Within r2SCAN+rVV10, RuPbSrBaO₆ (F4̄3m) (remark: not the ground state) is found to have a volume of 14.5 Å³/atom.
Within PBEsol, In₃AsSb₂ (Cm) is found to have a volume of 25.2 Å³/atom.
K4Ca4AsP3 (Pmm2) was studied in r2SCAN, where its volume equals 31.9 Å³/atom.
Bi₄La₂O₉ (C2) was studied in MACE-MPA-0 (machine-learned potential), where its volume equals 17.4 Å³/atom.